First-principles data

Compound	Case	Method	Remark	Result
dehydrated a-SiO₂ (strained, exposed Si sites, 1.4 free OH nm⁻²)	Si atom (in Cl3Si; bonded to 3 Cl, and to O of the surface) of reacted SiHCl3 (split into Cl3Si (on O) and H (on Si)), at a coverage of 0.69/nm²	HSE06 ΔSCF on r2SCAN+rVV10 geometries	its lab check passed, but had no case like this; one small patch, and a learned potential made the glass; the surface is metastable, as it has a lower form; other products may be lower	BE(Si 2p3/2) relative to E_vac of the surface prior to adsorption (single-line experimental calibration) 109.41 eV; ΔBE(Si 2p3/2) vs. the substrate peak 0.56 eV
F–Si(100)(2×1) with one Si–F bond per dimer atom	surface Si atom (bonded to F and 2 Si, and to O of the adsorbate; 1.4 Å below the adsorbate-free surface's top heavy atom; Si-F 1.61 Å, Si-Si 2.35 Å, Si-adsorbate O 1.65 Å) beside reacted H2O2 (split into 2 × OH (on Si)), at a coverage of 0.85/nm²	HSE06 ΔSCF on r2SCAN+rVV10 geometries	other products may be lower	BE(Si 2p3/2) relative to E_vac of the surface prior to adsorption (single-line experimental calibration) 107.87 eV; ΔBE(Si 2p3/2) vs. the substrate peak 2.15 eV
clean C54-TiSi₂(001)	surface Si atom (bonded to H, Si and 4 Ti; level with the adsorbate-free surface's top heavy atom) beside reacted HBr (split into Br (on Ti) and H (on Si and Ti)), at a coverage of 0.64/nm²	RPBE ΔSCF on r2SCAN+rVV10 geometries	its lab check passed, but had no case like this; the thin slab distorts; the surface is metastable, as it has a lower form; other products may be lower	Si 2p3/2 BE (vs. EF, one-point calibration to experiment) 99.56 eV; ΔBE(Si 2p3/2) vs. the substrate peak 0.48 eV
clean RuAl(110) slab	Si atom (bonded to 3 C and Cl) of intact adsorbed SiMe3Cl, at a coverage of 1.00/nm²	r2SCAN ΔSCF on r2SCAN+rVV10 geometries	its lab check passed, but had no case like this; at best metastable, as a reacted form is lower; the hole is probably overscreened in this small cell	Si 2p3/2 BE (vs. EF, one-point calibration to experiment) 101.47 eV